Calculated properties

- the gas-phase ligand exchange TiH3Cl + SiH4 → TiH4 + SiH3Cl: r2SCAN-D4//ωB97X-D3(BJ) (remark: not checked against measurements) reaction enthalpy at 298 K 137.1 kJ/mol
- otherwise H-terminated Ge(111), reaction I* + H* → HI(g) (recombinative desorption) at two neighbouring top atoms (Ge-I and Sn-H), in-plane supercell area 1.25 nm²: r2SCAN+rVV10 (remark: this method missed its lab check on barriers; no saddle was found) activation barrier 2.30 eV
- hydroxylated ZrO$_2$(-111) of the monoclinic phase, with 4.5 bridging OH groups per nm², reaction O-H* + Sn(NMe2)4 → O-Sn(NMe2)3* + HNMe2 (first ligand exchange), A$_{cell}$ = 1.33 nm²: r2SCAN+rVV10 (remark: this method missed its lab check on barriers; the path ends above the lowest product, and the step's own rise may be far lower) overall barrier (largest rise from any state to a later one, desorption included) 0.54 eV
- OH-terminated amorphous SiO$_2$ (4.1 OH nm⁻²), Sb atom (in C2H6NSb; bonded to N, and to 2 O of the surface) of the adsorbed product of the step O-H* + O-Sb(NMe2)2* → (O)2Sb(NMe2)* + HNMe2 (earlier: Sb(NMe2)3 binds at O-H and loses NMe2 as HNMe2), coverage = 0.69/nm2: r2SCAN ΔSCF on r2SCAN+rVV10 geometries (remark: not checked against measurements; one small patch, and a learned potential made the glass; the surface is metastable, as it has a lower form; the product may have lower forms) initial-state part of the Sb 3d5/2 shift (relative to Sb bonded to 3 N in gaseous Sb(NMe2)3) 1.55 eV
- cyclo[C(CHC)CCCHCH] on O-covered Ru(10-15), θ(O) = 8.9 nm⁻², slab cell with a surface area of 1.35 nm²: RPBE//rev-vdW-DF2 (remark: the same calculation in rev-vdW-DF2 missed its lab check on clean surfaces; the layer rearranges into a higher form than its reference, and a lower one may exist; the search may have missed a lower arrangement of the layer) formation energy (against CH4(g) and H2(g)) 11.18 eV, change in adsorption energy from the clean surface (positive if weaker) 1.98 eV
- 4H-SiC, silicon-site beryllium paired with silicon-site gallium (BeSi–GaSi), 4H polytype, charge -1, on the Si site with 4 C at 1.89 to 1.90 Å, atom: Be with 4 C at 1.82 to 2.20 Å, part of the defect: PBEsol ΔSCF on r2SCAN geometries (remark: such values missed their lab check, which had only other elements; the ground state's spin is unsure) core-level Be 1s binding-energy shift (relative to Be on Si's site at charge -2) 0.74 eV
- the fourth transition state in the aqueous cleavage of the Si-O bond of SiF3-OSn(OH)3 (a cluster model of a silicate of Sn) by HF with H3O⁺, 3 further explicit waters, etchant at 1 mol/L, its parts already together, associative path; at this point: Si-O breaks and H transfer: ωB97M-V/SMD//B3LYP-D4 Si-O Wiberg bond order (bond to the leaving group) 0.08, intrinsic atomic orbital charge on the central Si 2.04 e, intrinsic atomic orbital charge on the leaving O -0.88 e
- TiB2 (space group P6/mmm), Rh migration by the vacancy mechanism, on Ti's site, paired with a vacancy of Ti: RPBE on r2SCAN geometries (remark: the same calculation in r2SCAN missed its lab check; may not be converged with the cell's size) activation energy of diffusion at a fixed vacancy concentration 4.59 eV